Calculated properties

crystal & symmetry & system & method & remark & result \\
\hline
O vacancy near the o-HfO$_{2}$(100)/a-Al$_{2}$O$_{3}$ interface & - & 0.1 Å into the amorphous Al2O3 from interface 2, at a site bonded to 2 Al + 2 Hf, Fermi level at the VBM of orthorhombic HfO2, against O2 molecules & DFT-r2SCAN & one site in one model; a lower structure may be missing; not checked against measurements & formation energy (charge +2) -0.91 eV \\
bare monoclinic ZrO2(-111) & - & surface Zr atom (bonded to 6 O, and to O of the adsorbate; 0.9 Å below the adsorbate-free surface's top heavy atom; one of 2 alike) beside intact adsorbed CoCp(CO)2, coverage 0.75 per nm² & HSE06 ΔSCF on r2SCAN+rVV10 geometries & its lab check passed, but had no case like this; its calibration, in a metal, may not carry over; less sure, as electrons probably drifted into a level that the hole pulls down; less sure for a transition metal in a compound & core-level Zr 3d5/2 binding energy (from the vacuum level of the adsorbate-free surface, calibrated to one measured line) 186.79 eV \\
clean (0001) surface of ruthenium & - & surface Ru atom (bonded to H and 9 Ru; level with the adsorbate-free surface's top heavy atom; one of 2 alike) beside intact adsorbed Ta(NtBu)(NEt2)3, surface concentration Γ = 0.63 nm⁻² & r2SCAN on r2SCAN+rVV10 geometries & - & Bader charge of Ru (ground state) -0.01 e; Bader charge of Ru (with the core hole, counting its charge) -0.29 e \\
the gas-phase abstraction Rh(Me-amd)(CO)2 + F → Rh(CH3NC(CH3)NCH2)(CO)2 + HF & - & Me-amd: N,N'-dimethylacetamidinate & ωB97X-D3(BJ) & - & C-H distance (reacting bond in the first reactant) 1.10 Å; C-H Mayer bond order (reacting bond in the first reactant) 0.96; Hirshfeld charge on the Rh in the first reactant 0.22 e; Hirshfeld charge on the C at the reaction site in the first reactant -0.07 e \\
alpha-alumina & R-3c, #167 & As$_{\mathrm{O}}$ defect, spin magnetic moments of 1 and 0 μB in charge states 0 and -1, respectively & HISS & such values missed their lab check & emission width at 0 K (electron capture at charge 0) 0.73 eV; emission width at 0 K (hole capture at charge -1) 0.72 eV \\
H-terminated Si(110) (one H per surface Si atom) & - & reaction Si-H* + InMe3 → Si-InMe2* + CH4 (ligand exchange on a hydrogen-ended surface), computational cell spanning 1.25 nm^2 & HSE06-D3(BJ)//r2SCAN+rVV10 & not checked against measurements & activation barrier (from the adsorbed state) 1.28 eV; transition-state energy (relative to the separated reactants) 0.71 eV; reverse barrier (from the adsorbed products) 2.19 eV; overall barrier (largest rise from any state to a later one, desorption included) 1.28 eV \\
a-In–Ga–Zn–O with cation ratio In:Ga:Zn = 1:4:1 & - & O atom (bonded to 2 In and 1 Ga; 2.80 Å from the defect) at interstitial H (charge +1; as a hydroxyl; nearest metals Ga at 2.4 Å, Ga at 2.4 Å, Ga at 2.7 Å, In at 3.1 Å and Ga at 3.1 Å) & DFT-r2SCAN & such values missed their lab check; a learned potential made the glass & quadrupole coupling C_Q of ¹⁷O 5.11 MHz; field-gradient asymmetry η 0.78 \\
hydroxylated monoclinic HfO$_{2}$(-111) surface (2.3 terminal OH/nm², 2.3 bridging OH/nm²) & - & S atom (bonded to 3 F, and to O of the surface) of intact adsorbed SF4, surface concentration Γ = 0.76 nm⁻² & r2SCAN on r2SCAN+rVV10 geometries & partly dissociated, with a bond stretched by over 18%; at best metastable, as a reacted form is lower; less sure, as electrons probably drifted into a level that the hole pulls down & Bader charge of S (with the core hole, counting its charge) 2.07 e; adsorbate's gain of Bader electrons with the core hole (which overstates the charge transfer) 0.48 \\
H_i defect in amorphous In-Hf-Zn oxide, cation ratio In:Hf:Zn = 3:1:2 & - & - & DFT-r2SCAN & a learned potential made the glass; not checked against measurements; the RPA puts such levels lower in energy & standard deviation over sites of the transition level (+1/-1, counting only the hydride at -1) 0.18 eV \\
GaF3(01-12) with one added GaF3 unit & - & ligand transfer F* + Hhfac → hfac* + HF, which hands hfac to the added Ga atom (originally bonded to 6 F), 2.01 nm² cell & RPBE//r2SCAN+rVV10 & not checked against measurements; a surface atom is also pulled from its site & reaction energy (from the separated reactants to the separated products) 0.24 eV; reaction energy (from the separated reactants to the adsorbed products, before desorption) -0.07 eV; desorption energy of the gaseous product 0.31 eV \\
loss of one H atom from adsorbed CH$_{3}$C(C)C(C)CH$_{2}$ to the Al/Ru-terminated RuAl(110) surface, leaving CH$_{2}$C(C)C(C)CH$_{2}$* and H* & - & - & rev-vdW-DF2 & - & C-H distance in the transition state (breaking bond) 1.39 Å; magnitude of the transition state's imaginary frequency (rigid slab) 641 cm-1; net Bader charge on the adsorbate in the transition state -1.60 e; zero-point correction to the forward barrier -0.14 eV \\
β-silicon nitride & - & Ir$_{\mathrm{i}}$ defect, charge -2, spin 1/2, about C3h symmetry, nucleus: N with 3 Si at 1.73 to 1.79 Å, 2.57 Å from the atom with the most spin, mean of 3 alike & PBEsol on HSE06 geometries & this charge is never the stable one & isotropic ¹⁴N hyperfine coupling a 9.80 MHz; axial ¹⁴N hyperfine coupling b (A∥ = a + 2b) 3.74 MHz; quadrupole coupling eQVzz/h of ¹⁴N -1.20 MHz; net spin on the atom (in its Voronoi cell) 0.071 electrons \\
Ti(cyclo[CCHCHCHCH])Cp adsorbed on Si/Ti-terminated Ti5Si3(0001) & - & - & rev-vdW-DF2 & the program warned about an electronic state; an adsorbate's ring lies on the surface, and has nearly left its metal & work function change on adsorption (one adsorbate per 1.44 nm²) -0.55 eV; highest harmonic wavenumber of the adsorbate 3155 cm-1 \\
amorphous Ga-Zn oxide (Ga:Zn = 2:1) & - & Zn atom (bonded to 5 O; 3.04 Å from the defect) at interstitial H (charge -1; as H on metal; nearest metals Ga at 1.7 Å, Ga at 1.8 Å, Zn at 2.7 Å, Zn at 3.0 Å and Ga at 3.1 Å) & LAK on r2SCAN geometries & such values missed their lab check; a learned potential made the glass; usually not the lowest form at this charge & quadrupole coupling C_Q of ⁶⁷Zn 40.3 MHz \\
heavily doped AlAs (F-43m) with 1.56% substitution of As by Ge ([Ge] = 3.4×10²⁰ cm⁻³) & - & regularly spaced neutral dopants, constrained to the pristine r2SCAN cell & DFT-r2SCAN & not checked against measurements & mean linear lattice strain if the cell were freed 0.034 %; linear lattice strain per dopant density 1.01 Å³; computed change in the band gap from the dopants' lattice strain alone 0.002 eV \\
amorphous indium gallium oxide with an atomic In:Ga ratio of 1:1 & - & In atom (bonded to 5 O at 2.04 to 2.25 Å), quenched, defect-free, sample ID 8 & LAK on r2SCAN geometries & such values missed their lab check, which had only other elements; a learned potential made the glass & quadrupole coupling C_Q of ¹¹⁵In 372 MHz \\
ligand dissociation step Rh(acac)2* → Rh(acac)* + acac* over Rh(100) & - & acac: acetylacetonate & rev-vdW-DF2 & this method missed its lab check; DFT didn't follow the whole path & activation barrier from the adsorbed reactant 0.69 eV \\
zircon-type hafnium silicate & - & Mn$_{\mathrm{Hf}}$ defect, charge -1, spin 2, about C2v symmetry, nucleus: O with 1 Si at 1.64 Å, 1 Mn at 1.97 Å and 1 Hf at 2.28 Å, 1.97 Å from the atom with the most spin, mean of 2 alike & r2SCAN on HSE06 geometries & in a test radical the isotropic part was over 25% off the all-electron value & isotropic ¹⁷O hyperfine coupling a 2.65 MHz; axial ¹⁷O hyperfine coupling b (A∥ = a + 2b) 1.34 MHz \\
gaseous GeMe2Br & - & name: bromodimethylgermanium & binary-encounter-Bethe (BEB) theory on Hartree-Fock orbitals with an ωB97M-V threshold & this method missed its lab check & peak total electron-impact ionization cross section 13.4 Å² \\
bare cubic TaN(100), distorted & - & C atom (bonded to 2 H, C and S) of intact adsorbed BuSH, coverage 0.65 per nm² & RPBE ΔSCF on r2SCAN+rVV10 geometries & its lab check passed, but had no case like this; the thin slab distorts; the surface is metastable, as it has a lower form; the slab is probably too thin, so it may be 0.4 eV off & core-level C 1s binding energy (from the Fermi level, calibrated to one measured line) 286.13 eV \\
diplatinum silicide & I4/mmm, #139 & isolated 0.4 nm thick (001) slab, 3-atomic-layer slab, Si termination on both surfaces, 300 K, current ∥ [010] & PBEsol on rescaled r2SCAN geometries & not checked against measurements & ballistic conductance per width 1.61 G₀/nm; ballistic conductance per cross-sectional area 0.315 ×10¹⁵ S/m²; ratio to the bulk's ballistic conductance per area 0.630; ratio to the bulk's conductivity (at the same constant relaxation time) 0.489 \\
C & Fd-3m & Co on C's site, charge 0, spin 1/2, about C2v symmetry, nucleus: C with 3 C at 1.51 to 1.52 Å and 1 Co at 1.75 Å, 1.75 Å from the atom with the most spin, mean of 2 alike & DFT-HSE06 & - & isotropic ¹³C hyperfine coupling a -18.4 MHz; axial ¹³C hyperfine coupling b (A∥ = a + 2b) -1.98 MHz; net spin on the atom (in its Voronoi cell) -0.019 electrons; net s spin on the atom (in its PAW sphere) -0.003 electrons; net p spin on the atom (in its PAW sphere) -0.021 electrons \\
(2×1) Si$_{0.5}$Ge$_{0.5}$(100) with one hydrogen atom chemisorbed on each atom of the surface dimers & - & etch step (*Ge)2(*GeH)SiH + HCl(g) → (*Ge)(*GeH)SiHCl + *GeH (HCl breaking the Si-Ge back bond), Si site, starting coordination 1 H (1.49 Å) + 3 Ge (2.38, 2.39, 2.45 Å), rupture of the 2.38 Å bond, lateral cell area 1.22 nm² & transition-state theory on HSE06-D3(BJ)//r2SCAN+rVV10 & r2SCAN+rVV10 missed its lab check on barriers; a lower path may exist; one random arrangement of the alloy & log10 of the rate of crossing the barrier in s⁻¹ (from the gas at 1 Torr, per free site, 25 °C) -17.4; log10 of the rate of crossing the barrier in s⁻¹ (from the gas at 1 Torr, per free site, 250 °C) -8.5; log10 of the rate of crossing the barrier in s⁻¹ (from the gas at 1 Torr, per free site, 600 °C) -3.6; log10 of the rate constant of crossing the barrier in s⁻¹ (from the adsorbed state, 25 °C) -12.0; log10 of the rate constant of crossing the barrier in s⁻¹ (from the adsorbed state, 250 °C) -1.7 \\
a-In–Ga–Zn–O with cation ratio In:Ga:Zn = 4:1:1 & - & O atom (neighbours Ga at 1.81 Å (which has 3 O), In at 2.12 Å (6 O), In at 2.25 Å (5 O); 3.59 Å from the defect) at an O vacancy (charge +1; the missing O was bonded to 2 In, 1 Ga and 1 Zn; nearest metals Zn at 1.9 Å, Ga at 2.0 Å, In at 2.5 Å, In at 2.7 Å and Ga at 3.2 Å) & HSE06 on r2SCAN geometries & a learned potential made the glass; the structure isn't a minimum in HSE06; this form is never the stable one in HSE06 & net s spin on the atom (in its PAW sphere) 0.004 electrons; net p spin on the atom (in its PAW sphere) 0.074 electrons \\
(110) face of bare tantalum & - & ordered monolayer of the sulfonic acid C18H38O3S (R-SO3H → RSO3* + ½ H2, R = octadecyl) & rev-vdW-DF2 & this kind of calculation missed its lab check & packing density with the lowest energy per molecule (out of 3.72, 4.35 and 5.21) 3.72 molecules/nm² \\
bare GaN(10-10) & - & C atom (in C5H7O2; bonded to 3 H and C; one of 2 alike) of reacted acetylacetone (enol) (split into C5H7O2 (on Ga) and H (on N)), coverage 1.01 per nm² & PBEsol ΔSCF on r2SCAN+rVV10 geometries & not checked against measurements; other products may be lower & core-level C 1s binding-energy shift (relative to C bonded to 3 H and C in gaseous Hacac, a mean over 2 such atoms) -1.07 eV \\
OH-terminated amorphous InGaZnO$_{4}$ (6.9 OH nm⁻²) & - & band of the antisymmetric Hf-Cl stretch of Cl bonded to Hf (one mode per cell) at the reacting site after the step O-H* + O-HfCl3* → (O)2HfCl2* + HCl (earlier: HfCl4 binds at O-H and loses Cl as HCl), slab model with a cell area of 1.2 nm² & rev-vdW-DF2 & not checked against measurements; one small patch, and a learned potential made the glass; the product may have lower forms & infrared intensity (per cell, field normal to the surface) 31 km/mol \\
(111) face of bare aluminum & - & ordered monolayer of the alcohol C8H18O (R-OH → RO* + ½ H2, R = octyl), packing density 4.15 molecules/nm², 2 per supercell & rev-vdW-DF2 & this kind of calculation missed its lab check; such tilts were far too large & mean tilt of the tails from the surface normal 45 degrees \\
vacuum-separated Hf$_{0.5}$Zr$_{0.5}$O$_{2}$ (-111) slab containing 6 cation layers and constructed from the monoclinic structure (space group P21/c) & - & alternate hafnium and zirconium planes, bare faces, 2 samarium in place of hafnium and 1 oxygen vacancy per 44 Å² cell, dopants in the first cation layer from the surface & LDA on r2SCAN+rVV10 geometries & the same calculation in r2SCAN+rVV10 missed its lab check & segregation energy from the film's middle (negative if favorable) -1.207 eV per Sm \\
α-cristobalite SiO$_{2}$(101) slab bearing 4.9 single silanols (≡Si-OH) per square nanometer of surface & - & band of the symmetric Si-N stretch of N bonded to two C and Si (mixed with the Si-C stretch of CH3 bonded to Si; symmetric N-C stretch of CH3 bonded to N; one mode per cell) at the reacting site after the step O-H* + SiMe2(NMe2)2 → O-SiMe(NMe2)2* + CH4, slab model with a cell area of 1.6 nm² & DFT-PBEsol & such values missed their lab check in r2SCAN+rVV10; the product may have lower forms; less sure, as it couples to atoms that were held & harmonic wavenumber 555 cm-1 \\
amorphous In-Ga-Zn oxide (In:Ga:Zn = 2:1:1) & - & Zn atom (bonded to 5 O and 1 H; to 5 O without the defect; 2.12 Å from the defect) at an O vacancy with one H 2.1 Å away (charge -1; as H on metal; the missing O was bonded to 2 Ga and 1 Zn; the metals nearest to the vacant site are Ga at 1.6 Å, Zn at 1.9 Å, Ga at 1.9 Å, Ga at 2.7 Å and Zn at 3.4 Å) & DFT-r2SCAN & such values missed their lab check; a learned potential made the glass; it may ionize in a larger cell; metals trap two of the electrons, and in HSE06 such forms are almost never as stable as charge +1 & quadrupole coupling C_Q of ⁶⁷Zn 14.5 MHz; field-gradient asymmetry η 0.87 \\
interstitial H in amorphous In-Sn-O with an In/Sn atomic ratio of 5/1 & - & charge: -1, geometry: hydroxyl, O–Sn: 2.14 Å, O–In: 2.20 Å, H to next O: 1.88 Å & DFT-r2SCAN & a learned potential made the glass; this method's wavenumbers just missed their lab check & harmonic O-H stretch wavenumber 3356 cm-1; O-H bond length 0.986 Å; Bader charge of H 0.62 e \\